{"compound": "Zn2FeAl3O8", "space_group": "R-3m", "system": "(01-15) surface, ending in half a plane of Al over 2 O, from the bulk band edges", "method": "hybrid DFT (HSE06)", "electron affinity [eV]": 3.71}
{"compound": "ordered CrTeI0.5Br0.5", "space_group": "Pmm2", "method": "r2SCAN+rVV10", "exfoliation energy [meV/Å²]": 16.7, "exfoliation energy [meV/atom]": 58, "layer states at Fermi level [per eV per atom]": 0.17, "layer band overlap [eV]": 0.34, "layer step in vacuum level [eV]": 0.35}
{"compound": "ferroelectric orthorhombic HfO2", "system": "Si_Hf-La_Hf", "method": "hybrid DFT (HSE06)", "remark": "some electrons of La_Hf–Si_Hf(-3) may be the host's own", "metastable transition level above valence band (-2/-3) [eV]": 5.19, "metastable transition level below conduction band (-2/-3) [eV]": 0.90}
{"compound": "rock-salt PbSe", "method": "r2SCAN+rVV10", "states at Fermi level with spin-orbit coupling [per eV per atom]": 0.00}
{"compound": "B2 NiSi (111)", "space_group": "Pm-3m", "system": "terminated by half a plane of Si over Ni", "method": "DFT (r2SCAN)", "outer atoms move out from slab middle (Si) [Å]": -0.09}
{"compound": "sapphire (Al2O3)", "system": "Mg_Al-Ga_Al", "method": "hybrid DFT (HSE06)", "binding energy (positive if they attract) (Fermi level at the valence band's top) [eV]": 0.05, "binding energy (positive if they attract) (Fermi level at mid-gap) [eV]": 0.01, "binding energy (positive if they attract) (between neutral defects) [eV]": 0.03}
{"compound": "ordered Hf0.75Ti0.25O2", "space_group": "P-1", "system": "Al_Ti center", "method": "hybrid DFT (HSE06)", "transition level above valence band (+1/-1) [eV]": 1.01, "transition level below conduction band (+1/-1) [eV]": 3.67}
{"compound": "K2In2B2P4O16(OH)2", "space_group": "P-1", "system": "(120) surface, ending in O over O and O, from the bulk band edges", "method": "hybrid DFT (HSE06)", "ionization energy [eV]": 9.24}
{"compound": "Ba5In4Sr4 (110)", "space_group": "I4/m", "system": "terminated by Ba over Ba", "method": "DFT (r2SCAN)", "work function [eV]": 2.12}
{"compound": "Zr(PO4)F", "space_group": "C2/c", "system": "Cl on O's site, site 8f at 0.16 0.01 0.41, in the growth that favours it most", "method": "r2SCAN with HSE06 band edges", "formation energy with Fermi level in mid gap [eV]": 0.58}
{"compound": "α-NaFeO2-type HfN2Sr", "system": "V_Hf center, in the growth that favours it most", "method": "r2SCAN with HSE06 band edges", "remark": "further charges may be stable", "formation energy with Fermi level in mid gap [eV]": 6.12}
{"compound": "RbVO2(SeO4)·3H2O", "space_group": "P21", "system": "(10-1) surface, ending in half a plane of Rb2O2 over H, from the bulk band edges", "method": "DFT (r2SCAN)", "electron affinity [eV]": 3.84}
{"compound": "La2O9SiTi2", "space_group": "C2/m", "system": "N_O center, site 4i at 0.47 0 0.81", "method": "DD-RSH-CAM", "transition level above valence band (+3/+2) [eV]": 2.09, "transition level below conduction band (+3/+2) [eV]": 3.45}
{"compound": "Sn4P3", "space_group": "R-3m", "method": "DFT (r2SCAN)", "calculated band gap [eV]": 0.00}
{"compound": "Co2Sn3Te3 (01-12)", "space_group": "R-3", "system": "terminated by half a plane of Sn over Te, from the bulk band edges", "method": "hybrid DFT (HSE06)", "electron affinity [eV]": 3.63}
{"compound": "AgAl3B4O12 (11-20)", "space_group": "R32", "system": "terminated by O over 2 O and Al and, on the other side, terminated by 4 O over 2 Al", "method": "DFT (r2SCAN)", "mean surface energy [J/m²]": 1.29, "mean tensile surface stress averaged over directions [N/m]": 1.5}
{"compound": "Cu2S2Se2SiZn (113)", "space_group": "Fmm2", "system": "terminated by Cu over S, from the bulk band edges", "method": "DFT (r2SCAN)", "electron affinity [eV]": 3.95}
{"compound": "Ag2SiTe4Zn (112)", "space_group": "I-4", "system": "terminated by Te over 2 Te, from the bulk band edges", "method": "r2SCAN+rVV10", "ionization energy [eV]": 5.42}
{"compound": "CdBeS2", "space_group": "Pmc21", "system": "(100) surface, ending in CdS over BeS, from the bulk band edges", "method": "DFT (r2SCAN)", "ionization energy [eV]": 5.69}
{"compound": "NiO4V", "space_group": "C2/m", "system": "neutral Va_O center, site 4i at 0.14 0 1.0, O-rich", "method": "r2SCAN+U", "formation energy [eV]": 0.05}
{"compound": "Al2Se3", "space_group": "Cc", "system": "N on Se's site, site 4a at 0.36 0.41 0.12", "method": "r2SCAN with HSE06 band edges", "remark": "further charges may be stable", "transition level above valence band (0/-1) [eV]": 0.65, "transition level below conduction band (0/-1) [eV]": 2.24}
{"compound": "Ca3O12Te2Zn3", "space_group": "Ia-3d", "system": "V_O center", "method": "r2SCAN with HSE06 band edges", "remark": "further charges may be stable", "emission width at 300 K (electron capture at charge +2) [eV]": 0.68}
{"compound": "Ca2Ge3O8", "space_group": "C2/m", "system": "(31-1) surface, ending in 2 O over Ge", "method": "DFT (r2SCAN)", "filled surface states above valence top [eV]": 0.34, "tensile surface stress averaged over directions [N/m]": 1.1}
{"compound": "MgO", "space_group": "Fm-3m", "system": "Na on Mg's site next to Na on Mg's site", "method": "DFT (r2SCAN)", "transition level above valence band (0/-1) [eV]": 0.20, "transition level above valence band (-1/-2) [eV]": 0.61}
{"compound": "AuBaLaTe3 (001)", "space_group": "Cmcm", "system": "terminated by half a plane of BaAuTe over Te", "method": "r2SCAN+rVV10", "outer atoms move out from slab middle (Ba) [Å]": -0.60, "outer atoms move out from slab middle (Te) [Å]": 0.35, "outer atoms move out from slab middle (Au) [Å]": -0.55}
{"compound": "vasilite (Pd16S7)", "system": "diffusion of interstitial sulfur, path: the easiest", "method": "r2SCAN on a learned potential's paths", "migration barrier [eV]": 0.68}
{"compound": "NPr3S3", "space_group": "Pnma", "method": "DFT (r2SCAN)", "nearest neighbours (Pr–N) [Å]": 2.30, "nearest neighbours (Pr–S) [Å]": 2.85}
{"compound": "O4SiZn2 (11-20)", "space_group": "R-3", "system": "terminated by half a plane of O over 2 O and Zn2Si, from the bulk band edges", "method": "DFT (r2SCAN)", "ionization energy [eV]": 7.95}
{"compound": "CuMgO4V", "space_group": "Cmcm", "system": "F_O center, site 8g at 0.25 0.02 0.25", "method": "r2SCAN with HSE06 band edges", "remark": "further charges may be stable", "transition level above valence band (+1/0) [eV]": 1.44, "transition level below conduction band (+1/0) [eV]": 1.20}
{"compound": "Zn0.25Mg0.75GeAs2", "space_group": "I-42d", "system": "random alloy", "method": "DFT (r2SCAN)", "mixing energy [meV/atom]": 5.9, "interaction parameter [eV per shared site]": 0.127, "density [g/cm³]": 4.42, "volume above Vegard's law [%]": 0.1}
{"compound": "BrCsF (001)", "space_group": "I4/mmm", "system": "terminated by F over Cs, from the bulk band edges", "method": "hybrid DFT (HSE06)", "ionization energy [eV]": 6.16}
{"compound": "Ga1.25B0.75Se3", "space_group": "Cc", "system": "random alloy", "method": "DFT (r2SCAN)", "mean nearest neighbour distances (Ga–Se) [Å]": 2.42, "mean nearest neighbour distances (B–Se) [Å]": 2.11}